Simulation summary

crystal; space group; case; functional; result
Hf3 O8 Ti1; P-4m2, #115; on the lattice of Hf3ZrO8; GGA-PBEsol; "nearest-neighbor distance averaged over all atoms 2.030 Å; avg. NN distance at the Ti site (4 neighbors) 1.994 Å"
Hf1 N3 Nb2; I4/mmm, #139; +2% uniaxial strain along [001], other dimensions held; GGA-PBEsol; "nearest-neighbor distance averaged over all atoms 2.194 Å; min. N–1NN distance 2.188 Å; longest N–X distance (X = first-shell neighbor) 2.419 Å"
Ca2 N2 Zn1; I4/mmm, #139; +2.4% biaxial strain in the (001) plane, other dimensions held; GGA-PBEsol; "nearest-neighbor distance averaged over all atoms 2.042 Å; min. Ca–1NN distance 2.363 Å; longest Ca–X distance (X = first-shell neighbor) 2.579 Å"
Ga2 In1 Sb3; Imm2, #44; -; DFT-LDA; "nearest-neighbor distance averaged over all atoms 2.649 Å; cell length a 4.377 Å; b lattice parameter 13.13 Å; lattice constant c 6.194 Å; avg. NN distance at the Sb site (4 neighbors) 2.683 Å"
Ge1 La2; P63/mmc, #194; on the lattice of Ca2Ge; GGA-PBEsol; "nearest-neighbor distance averaged over all atoms 3.081 Å; mean distance between the La site and its first-shell neighbors 3.320 Å"
Co1 Ga1 Re2; Fm-3m, #225; on the lattice of Fe2CoGa; GGA-PBEsol; "nearest-neighbor distance averaged over all atoms 2.452 Å; avg. NN distance at the Re site (8 neighbors) 2.452 Å"
Cu1 Ni1; C2/m, #12; +3.6% shear strain between [001] and [010]; GGA-PBE; "nearest-neighbor distance averaged over all atoms 2.468 Å; min. Cu–1NN distance 2.474 Å; longest Cu–X distance (X = first-shell neighbor) 2.595 Å"
S8 Sn3 Ti1; R-3m, #166; +2% uniaxial strain along [1-100], other dimensions held; r²SCAN; "nearest-neighbor distance averaged over all atoms 2.515 Å; min. Sn–1NN distance 2.569 Å; longest Sn–X distance (X = first-shell neighbor) 2.592 Å"